DFT results

| formula | case | functional | remark | adsorption-induced vacuum level shift ΔE_vac (relative to the surface without adsorbate) [eV] |
|---|---|---|---|---|
| aminated (001)-oriented monoclinic HfO2 with surface densities of 3.8 nm⁻² for bridging NH2 and 3.8 nm⁻² for bridging OH | intact adsorbed MoF6, coverage 0.95 per nm² | r²SCAN on r²SCAN+rVV10 geometries | the surface is metastable, as it has a lower form; at best metastable, as a reacted form is lower | 1.24 |